DFT results

| formula | space group | method | volume per atom [Å³/atom] |
|---|---|---|---|
| spinel ZnIn₂O₄ | Fd-3m | r2SCAN meta-GGA | 12.7 |